DFT results

Compound, Method, Nearest-neighbour C_ads–Rh_surf distance [Å], Nearest-neighbour O_ads–Rh_surf distance [Å], Longest C–C bond in the adsorbed species [Å], C–O bond distance in the adsorbate [Å]
CCHCHCHCCHCH2CO/Rh(111) adsorption system, rev-vdW-DF2, 1.92, 2.11, 1.52, 1.29